Computed values

Si(100) 2×1 with both atoms of every dimer bearing one F, etch step F(g) → F (on its neighbour Si), with the surface's Si-Si parted (the first reaction of F• near the Si-Si back bond of (*Ge)(*Si)SiF2; once the site has reacted with 1 F2; Ge in place of one of the site's Si neighbours), 1.18 nm² cell
functional: HSE06-D3(BJ)//r²SCAN+rVV10
remark: not checked against measurements
ΔE_rxn (separated reactants → product): -2.90 eV

polar orthorhombic (Pca21) Hf₀.₅Zr₀.₅O₂ with La on 6.25% of the cation sites and Ta on 6.25% of the cation sites, (001) film at -2% biaxial strain, one quasi-random Hf14Zr14La2Ta2O64 cell, uniform polarization reversal through the tetragonal structure
functional: DFT (LDA)
remark: the same calculation in r2SCAN+rVV10 missed its lab check; real films switch at far lower fields
intrinsic Ec from the steepest slope of the path (forward): 9.0 MV/cm
ideal coercive field from the steepest point of the switching energy profile, backward: 10.0 MV/cm

rutile SnO2 (space group P42/mnm), Tc on Sn's site, charge 0, spin 3/2, about D2h symmetry, nucleus: Tc with 6 O at 2.02 to 2.03 Å, part of the defect and with the most spin
functional: DFT-HSE06
remark: transition-metal guests' couplings missed their lab check; the orbital term is left out, and may be large
smallest-magnitude principal value of the ⁹⁹Tc hyperfine tensor: -323 MHz
principal value of A(⁹⁹Tc) second largest in magnitude: -331 MHz
⁹⁹Tc hyperfine A-tensor eigenvalue with the largest absolute value: -345 MHz
core spin-polarization term in the contact hyperfine coupling of technetium-99: -80.1 MHz

zinc-blende AsGa, Ga–vacancy defect pair (GaAs–VAs), charge +2, spin 1/2, about Cs symmetry, nucleus: Ga with 3 As at 2.43 to 2.47 Å and 1 Ga at 2.46 Å, 2.46 Å from the atom with the most spin, mean of 2 alike
functional: DD-PBE0 on HSE06 geometries
remark: probably depends on the cell's size
Voronoi spin population of the atom: 0.115 electrons